We ran r2SCAN+rVV10 on SnCa2Ge2 (P4/mbm) and found that its average volume per atom is 24.2 Å^3/atom.